Computed values

## Ni (nickel) (Fm3̄m), free-standing 0.56 nm diameter [111] nanowire, 14 atoms per repeat
RPBE on rescaled PBEsol geometries results
remark: this method missed its lab check on elements' work functions
work function: 4.13 eV

## Nb (niobium) (Im3̄m), free-standing 0.7 nm thick (110) film, 3 atomic layers, with 6.4 N atoms/nm² adsorbed in an ordered layer on the top face
r2SCAN results
remark: this method missed its lab check on elements' work functions
mean work function φ (upper and lower surfaces): 4.55 eV

## Ni2Al3 (P-3m1), free-standing 0.2 nm thick (11-20) film, 1 atomic layer
r2SCAN results
remark: this method missed its lab check on elements' work functions
work function: 4.65 eV

## NbAs (niobium arsenide) (I4₁md), free-standing 0.68 nm thick (112) film, 6 atomic layers, unlike faces with the top one Nb-terminated, with 3.2 Cl atoms/nm² adsorbed in an ordered layer on the top face
RPBE on rescaled r2SCAN geometries results
remark: this method missed its lab check on elements' work functions
mean work function φ (upper and lower surfaces): 4.43 eV

## OsSi (osmium monosilicide) (Pm3̄m), free-standing 0.57 nm diameter [100] nanowire, 6 atoms per repeat, as Os3Si3
PBEsol on rescaled r2SCAN geometries results
remark: this method missed its lab check on elements' work functions
work function: 4.52 eV

## Ta2N (P-3m1), free-standing 1.78 nm thick (10-10) film, 20 atomic layers, both faces Ta-terminated and cut 0.89 Å above the next Ta layer
r2SCAN results
remark: this method missed its lab check on elements' work functions; magnetic here, unlike the bulk, perhaps spuriously
work function: 4.24 eV

## an adlayer of atomic H on Ir(100), 1.19 nm² cell
rev-vdW-DF2 results
surface work function at 7.6 adsorbates/nm²: 5.76 eV
average Bader charge per adsorbate at a coverage of 7.6 nm⁻²: -0.13 e
surface work function at 10.1 adsorbates/nm²: 5.73 eV
average Bader charge per adsorbate at a coverage of 10.1 nm⁻²: -0.13 e
surface work function at 13.4 adsorbates/nm²: 5.69 eV
average Bader charge per adsorbate at a coverage of 13.4 nm⁻²: -0.12 e

## tungsten (110) surface with a half-monolayer (2×1) oxygen overlayer in threefold hollow sites, after adsorption of 14.2 chlorine atoms per square nanometer, 1.13 nm² cell
rev-vdW-DF2//r2SCAN+rVV10 results
remark: a rebuilt layer, which a real surface needn't reach; r2SCAN+rVV10 missed its lab check on level shifts
work function Φ: 5.66 eV
ΔΦ relative to the unmodified surface: 0.39 eV

## Co (cobalt) (Fm3̄m), free-standing 0.99 nm diameter [110] nanowire, 18 atoms per repeat
RPBE on rescaled PBEsol geometries results
remark: this method missed its lab check on elements' work functions
work function: 4.32 eV

## Al₃Ir (P6₃/mmc), free-standing 0.98 nm diameter [0001] nanowire, 38 atoms per repeat, as Al28Ir10
PBEsol on rescaled r2SCAN geometries results
remark: this method missed its lab check on elements' work functions; partly reconstructed from the ideal cut; run without spin, though it may be magnetic
work function: 4.41 eV

## Cu2Al3 (P-3m1), free-standing 0.43 nm thick (10-10) film, 4 atomic layers, both faces Al-terminated
r2SCAN results
remark: this method missed its lab check on elements' work functions
work function: 4.35 eV

## ruthenium (101̄0) surface, bare before adsorption, with 2.2 × 10¹⁴ F atoms/cm² adsorbed, 0.92 nm² cell
r2SCAN+rVV10 results
remark: not fully relaxed; r2SCAN+rVV10's magnetism here may be an artefact; this method missed its lab check on level shifts
work function Φ: 5.46 eV
ΔΦ relative to the unmodified surface: 0.60 eV